Calculations on orthorhombic HfNb3S8 [Cmmm] with PBEsol yield a volume of 20.3 Å³/atom.
With LDA, we obtain for GaAl2P2Sb [P3m1] an elastic constant C44 of 33.74 GPa, a Poisson's ratio (Hill average) of 0.277, a Vickers hardness (empirical estimate) of 5.728 GPa, a longitudinal speed of sound in a polycrystal of 5.726 km/s, a transverse speed of sound in a polycrystal of 3.179 km/s and an elastic Debye temperature of 372.5 K.
Calculations on tetragonal Sr2TiMnO6 [P4/mmm] (ordered P4/mmm structure with 67% unlike-atom pairs) with PBE yield a magnetic moment of 0.30 μB/atom.
Calculations on CaCo2O4 [Pmmn] with HSE03 yield a calculated band gap of 3.79 eV.
With r²SCAN, we obtain for tetragonal HgInGaTe4 [I-4] (biaxially strained by +1.5% in the (001) plane) a hole mass (harmonic mean over directions) of 0.220 m_e, an energy relative to the unstrained cell of 1.386 meV/atom and a mean in-plane stress, positive in tension of 0.415 GPa.
With HSE06, we obtain for trigonal Rb2IrF6 [P-3m1] a magnetic moment of 0.11 μB/atom.
Calculations on orthorhombic TaNbN2 [Pmm2] with PBE yield a volume of 11.0 Å³/atom.
Calculations on PdNi5Sn2 [Pmm2] (+6.75% shear strain between [100] and [010]) with PBE yield a density of states within about 0.2 eV of the Fermi level of 0.655 states/eV per atom, an energy relative to the unstrained cell of 11.80 meV/atom and a shear stress of 3.981 GPa.
With PBE+D3(BJ), we obtain for trigonal iridium ditelluride (IrTe2) [P-3m1] (biaxially strained by +3% in the (0001) plane) a lowest optical phonon at the zone centre (negative if imaginary) of 108.8 cm⁻¹.
With PBE+D3(BJ), we obtain for monoclinic SnSSe [Cm] a hole mass (harmonic mean over directions) of 0.424 m_e.
Calculations on tetragonal Fe2Pt3Co3 [P4mm] with EAM (force field) (remark: without LO-TO splitting) yield a highest zone-center phonon of 284 cm-1.
Calculations on AlBN2 [R3m] (-1% biaxial strain in the (0001) plane) with WC yield an electron effective mass of 0.42 m_e.
With PET-MAD-S 1.6 (machine-learned potential), we obtain for cubic PbGe [F-43m] (remark: without LO-TO splitting) a highest zone-center phonon of 189 cm-1.
Calculations on cubic gallium nitride (biaxially strained by +0.75% in the (001) plane) with PBE+D3(BJ) yield a mean electronic relative permittivity of 6.164 and a long-wavelength refractive index (mean over directions) of 2.483. When unstrained GaN (zinc blende, F-43m) is measured, the electronic permittivity is 5.35 (single crystal, 300 K). When unstrained GaN (zincblende, F-43m) is measured, the refractive index is 2.5 (at 413 nm).
With MACE-MPA-0 (machine-learned potential), we obtain for orthorhombic Hf3ZrO8 [Pmm2] a formation energy of -3.64 eV/atom.
With MACE-MPA-0 (machine-learned potential), we obtain for trigonal TaVC [P3m1] a volume of 12.6 Å³/atom.
With PBEsol, we obtain for copper (Cu) (+1% axial strain in the [111] direction) a density of states at the Fermi level of 0.301 states/eV per atom, a mean Fermi velocity of 10.87 10⁵ m/s, an energy relative to the unstrained cell of 0.869 meV/atom and a uniaxial stress, positive in tension of 2.366 GPa.
Calculations on tetragonal Cs2AgBiIBr5 [I4mm] with PBE yield an electron effective mass of 0.27 m_e.
Calculations on Ti4CoAlN2 [P-6m2] (+3% uniaxial strain along [0001]) with r²SCAN yield a lattice constant a of 2.933 Å, a lattice constant c of 13.45 Å, a density of 5.061 g/cm³, a mean distance to the nearest neighbour of 2.247 Å, a shortest distance from Ti to its first shell of neighbours of 2.081 Å and a longest distance from Ti to its first shell of neighbours of 2.096 Å.
With PET-MAD-S 1.6 (machine-learned potential), we obtain for trigonal B2AlP2As [P3m1] (+1.2% axial strain in the [0001] direction) (remark: without LO-TO splitting) a highest zone-center phonon of 732 cm-1.
Calculations on Eu2Sm9Fe4In9 [Cmmm] with PBE+U yield a lattice constant a of 14.70 Å, a lattice constant b of 22.02 Å and a lattice constant c of 3.836 Å.
With LDA, we obtain for hexagonal Co6PtNi [P-6m2] (remark: doubtful: it includes the strain energy of another functional's geometry) a formation energy of -0.02 eV/atom.
With PBEsol, we obtain for Si2CO6 [C2] (at 2.5 GPa) a lattice constant a of 7.484 Å, a lattice constant b of 4.793 Å, a lattice constant c of 5.051 Å, a density of 3.010 g/cm³, a mean distance to the nearest neighbour of 1.485 Å and a shortest distance from O to its first shell of neighbours of 1.384 Å.
Calculations on tetragonal Cs2SiBrI5 [I4mm] with PBEsol yield a volume of 39.3 Å³/atom.